Computed values

compound & case & theory & remark & log10 of the relative uptake rate on W(110) versus Si3N4 at 150 °C & log10 of the relative uptake rate on W(110) versus Si3N4 at 250 °C & log10 of the relative uptake rate on W(110) versus Si3N4 at 350 °C \\
\hline
bare W(110) versus amorphous Si3N4 with 4.3 NH2 and 4.3 NH per nm² & initial uptake of methoxo(methyl)bis(methylcyclopentadienyl)hafnium with no inhibitor, precursor at 10 Pa & transition-state theory on r²SCAN+rVV10 (no better than guessing on published processes) & this method missed its lab check on sticking probabilities; first steps on ideal surfaces, not a film's selectivity; one patch of a glass that a learned potential made; the slab has a lower form; this approach missed its lab check on selectivity; uptake on W(110) may be too high & 8.5 & 8.6 & 8.6 \\